ordered Zr0.75Hf0.25O2 in Amm2, orthorhombic by HSE06@PBE => calculated band-gap energy 6.15 eV